DFT results

Br-substituted β-Ga2O3 (C2/m, Br on O sites, Br/(Br+O) = 5.56 at.%, 3.2×10²¹ cm⁻³), periodic array of neutral dopants, site beside 3 Ga (1 of them tetrahedral), at the undoped r2SCAN lattice, no spin-orbit coupling by HSE06 on r²SCAN geometries (remark: this method missed its lab check; forms that distort the whole host were lower) -> Drude optical mass parallel to a for the undoped host bands rigidly filled with the same number of conduction electrons 0.591 m_e, m*_opt along b (rigid-band model of the undoped host at the same electron density) 0.556 m_e, c*-axis optical effective mass of the pure host with the Fermi level rigidly shifted to give the same electron density 0.546 m_e